Computed values

compound & symmetry & case & method & distance from the O atom to its nearest neighbour, Ge (charge 0) [Å] & displacement of the O atom from the lattice site (charge 0) [Å] \\
\hline
triclinic ordered GeSe0.75S0.25 & No. 2 & O_S, an ordered alloy & r2SCAN+rVV10 & 2.00 & 0.51 \\